DFT results

vitreous HfSiO4, reaction Hf-O + CH3OH → Hf-OCH3 + H-O of one molecule with one Hf-O bond, at the activated complex for one 1.87 Å bond taken because it yields a low product, the attacked Hf being bonded to 6 O and the leaving O to 2 Hf at an angle of 149° to that bond
functional: r2SCAN+rVV10
remark: a learned potential made the glass; other bonds change too; the attacked bond doesn't fully break
ν_imag (rest of the glass frozen): 791 cm^-1
internuclear distance r between the attacked hafnium and the leaving oxygen: 2.00 Å
separation between the Hf under attack and the incoming molecule's O: 2.20 Å
O–H distance (O from the molecule, H the transferred atom): 1.11 Å
O(leaving)–H(transferred) distance: 1.40 Å

reaction CCHCHCHC* → CHCHCHC* + C* on Ru/Si-terminated CsCl-type RuSi(110) precovered with 14.4 Si per nm², slab cell with a surface area of 0.97 nm²
functional: r2SCAN+rVV10//rev-vdW-DF2
remark: the same calculation in rev-vdW-DF2 missed its lab check on clean surfaces' barriers; the surface itself rearranges; the barrier may be too high, as the path starts above the reactants' lowest state; the layer rearranges into a higher form than its reference, and a lower one may exist
activation energy (Ea) relative to the adsorbed reactant state: 1.74 eV
reverse barrier referenced to the products adsorbed separately: 0.99 eV